First-principles data

LaPt (space group Fm-3m, no. 225) / DFT-PBE / volume: 27 Å³ per atom
CsAgMnO3 (space group P21/m, no. 11) / r²SCAN+U / volume: 17 Å³ per atom
CuNiS4 (space group P21/c, no. 14) / DFT-PBE / volume: 16 Å³ per atom
BaVO3 (space group P21/m, no. 11) / r²SCAN+U / volume: 15 Å³ per atom
La3RhAu4Zn (space group Amm2, no. 38), no spin / DFT-r2SCAN / volume: 24 Å³ per atom
Mg2Rh4H11 (space group I4/mmm, no. 139) / DFT-r2SCAN / volume: 9 Å³ per atom
Li2Mn3CuP3 (space group Pmmn, no. 59) / DFT-r2SCAN / volume: 15 Å³ per atom
NbZnGa2 (space group I-4m2) / DFT-r2SCAN / volume: 16 Å³ per atom